Computed values

compound & system & functional & remark & mean length of the stretching bonds [Å] \\
\hline
amorphous SiO2 with 4.1 OH per nm² & band of the symmetric Si-Cl stretch of Cl bonded to Si (mixed with the skeletal bend at Si bonded to C, two Cl and O; one mode per cell) at the reacting site before the step O-H* + O-Si(nPr)Cl2* → (O)2Si(nPr)Cl* + HCl (earlier: Si(nPr)Cl3 binds at O-H and loses Cl as HCl), 1.5 nm² cell & rev-vdW-DF2 & one small patch, and a learned potential made the glass & 2.061 \\